Calculated properties

| Formula | System | Method | Remark | log10 of the site-normalized net reaction rate in s⁻¹ at 150 °C, with competing channels neglected | log10 of the site-normalized net reaction rate in s⁻¹ at 250 °C, with competing channels neglected | log10 of the site-normalized net reaction rate in s⁻¹ at 350 °C, with competing channels neglected | log10 of the site-normalized net reaction rate in s⁻¹ at 450 °C, with competing channels neglected |
|---|---|---|---|---|---|---|---|
| methylated a-SiO$_{2}$ representing SiOCH, with surface densities of 2.8 nm⁻² for Si-CH$_{3}$ and 1.4 nm⁻² for OH | reaction O-H* + SiH4 → O-SiH3* + H2, 1.45 nm² cell, gas at 10 Pa | transition-state theory on r²SCAN+rVV10 | this method missed its lab check on sticking probabilities; one patch of a glass that a learned potential made; the slab may have a lower form | -13.7 | -10.7 | -8.6 | -7.2 |
| β-Si3N4(0001) with 6.0 OH and 6.0 NH per nm², carrying the product of Ru(dmbd)(CO)3 → Ru(dmbd)(CO)2* + CO | reaction Ru(dmbd)(CO)2* + H2 → RuH(CO)2(dmbd·H)*, 1.50 nm² cell, gas at 10 Pa | transition-state theory on rev-vdW-DF2//r²SCAN+rVV10 | not checked against measurements; a lower path may exist; the product can fall back, so it assumes a further step that takes 1 s; the saddle may be that of another motion; the slab has a lower form | -6.6 | -7.3 | -7.8 | -8.2 |